DFT results

Crystal & Symmetry & Functional & Remark & Mixing enthalpy with respect to R32 ScInO$_{3}$ and R32 ScYO$_{3}$ [meV/atom] \\
\hline
Sc$_{2}$YInO$_{6}$ & R3, rhombohedral & GGA-PBE & doubtful: it includes the strain energy of another functional's geometry & -1.973 \\